Simulation summary

breakdown of SiHN(CH3)2 already adsorbed on molybdenum (111) into N(CH3)2* and SiH*
functional: r2SCAN+rVV10//rev-vdW-DF2
remark: not checked against measurements
surface reaction energy ΔE, each adsorbate in its own cell: -0.30 eV

polar o-ZrO2 with 6.25% of the cations replaced by Sc and 1.56% of the O sites left vacant as compensation, (111) layer under equibiaxial strain of +3%, one Zr30Sc2O63 special quasi-random cell, domain-wall-free switching through Pbcm with oxygen displaced across the cation layers
functional: r2SCAN+rVV10
remark: the polar phase is strongly distorted
average displacement of the anions with respect to the cations: 0.834 Å
average dynamical charge per anion along the switching path: -2.01 e